At the MACE-MPA-0 (machine-learned potential) level, PbSbO2I (space group Cmcm) shows a shear modulus (Hill average) of 16.93 GPa, a Young's modulus (Hill average) of 44.42 GPa, a Poisson's ratio (Hill average) of 0.312, a longitudinal speed of sound in a polycrystal of 2.954 km/s, a transverse speed of sound in a polycrystal of 1.544 km/s and an elastic Debye temperature of 181.3 K.
According to SevenNet-0 (machine-learned potential), half-Heusler TiNiGe (space group F-43m) has a shear modulus (Hill average) of 33.37 GPa, a Young's modulus (Hill average) of 92.88 GPa, an elastic constant C11 of 188.8 GPa, an elastic constant C12 of 120.0 GPa, an elastic constant C44 of 32.70 GPa and a Poisson's ratio (Hill average) of 0.392.
At the DFT (PBEsol) level, MgHgZn2Se4 (space group I-4) shows a shear modulus (Hill average) of 20.28 GPa, a Young's modulus (Hill average) of 54.35 GPa, an elastic constant C11 of 74.00 GPa, an elastic constant C12 of 49.00 GPa, an elastic constant C13 of 48.12 GPa and an elastic constant C33 of 70.05 GPa.
According to PET-MAD-S 1.6 (machine-learned potential), CsKH2Br4 (space group I422) has a shear modulus (Hill average) of 5.38 GPa, a Young's modulus (Hill average) of 14.08 GPa, a highest zone-centre vibration of the computed cell of 817.7 cm⁻¹, an energy of mixing from KHBr2 and CsHBr2 in the I4/mcm structure of 15.11 meV/atom and a Poisson's ratio (Hill average) of 0.310.
At the MACE-MPA-0 (machine-learned potential) level, CoNiZnGe (space group F-43m) shows a shear modulus (Hill average) of 37.93 GPa, a Young's modulus (Hill average) of 105.8 GPa, an elastic constant C11 of 186.6 GPa, an elastic constant C12 of 156.5 GPa, an elastic constant C44 of 69.19 GPa and a Poisson's ratio (Hill average) of 0.394.
According to PET-OMat-S (machine-learned potential), CrIn2Se4 (space group Imma) has a shear modulus (Hill average) of 16.50 GPa, a Young's modulus (Hill average) of 44.28 GPa, a Poisson's ratio (Hill average) of 0.342, a longitudinal speed of sound in a polycrystal of 3.557 km/s, a transverse speed of sound in a polycrystal of 1.743 km/s and an elastic Debye temperature of 196.5 K.
At the DFT (PBEsol) level, Cd3ZnTe4 (space group I-42m) shows a shear modulus (Hill average) of 16.51 GPa, a Young's modulus (Hill average) of 44.06 GPa, an elastic constant C11 of 57.95 GPa, an elastic constant C12 of 37.45 GPa, an elastic constant C13 of 37.45 GPa and an elastic constant C33 of 57.70 GPa.
At the DFT (r2SCAN) level, MgHgSi2P4 (space group I-4) shows a shear modulus (Hill average) of 41.41 GPa, a Young's modulus (Hill average) of 106.3 GPa, an elastic constant C11 of 125.1 GPa, an elastic constant C12 of 59.70 GPa, an elastic constant C13 of 65.79 GPa and an elastic constant C33 of 107.6 GPa.
According to SevenNet-0 (machine-learned potential), MnCoPt2Ni2 (space group P2/m) has a shear modulus (Hill average) of 59.33 GPa, a Young's modulus (Hill average) of 156.5 GPa, a Poisson's ratio (Hill average) of 0.319, a longitudinal speed of sound in a polycrystal of 4.051 km/s, a transverse speed of sound in a polycrystal of 2.088 km/s and an elastic Debye temperature of 298.8 K.
According to PET-OMat-S+D3(BJ) (machine-learned potential), C14N2H6SeS (space group P1) has a shear modulus (Hill average) of 18.11 GPa, a Young's modulus (Hill average) of 46.34 GPa, a highest zone-centre vibration of the computed cell of 3131 cm⁻¹, an energy of mixing from C7NH3S and C7NH3Se in the P1 structure of 0.348 meV/atom and a Poisson's ratio (Hill average) of 0.279.
At the SevenNet-0 (machine-learned potential) level, BaRh2GaAs (space group I4mm) shows a shear modulus (Hill average) of 18.40 GPa, a Young's modulus (Hill average) of 49.46 GPa, an elastic constant C11 of 98.65 GPa, an elastic constant C12 of 49.91 GPa, an elastic constant C13 of 46.78 GPa and an elastic constant C33 of 46.77 GPa.
At the MACE-MPA-0 (machine-learned potential) level, Ba3PbTi2Nb2O12 (space group I4mm) shows a shear modulus (Hill average) of 74.92 GPa, a Young's modulus (Hill average) of 190.9 GPa, a highest zone-centre vibration of the computed cell of 608.1 cm⁻¹, an energy of mixing from Pb2TiNbO6 and Ba2TiNbO6 in the P4/mmm structure of -5.818 meV/atom, a Poisson's ratio (Hill average) of 0.274 and a longitudinal speed of sound in a polycrystal of 6.038 km/s.